Cu2In2HfSnO8 (Imm2, No. 44)
functional: DFT-PBEsol
remark: doubtful: the cell and its end members may not have kept one structure
energy of mixing from CuInSnO4 and CuInHfO4 in the Imma structure: 59.44 meV/atom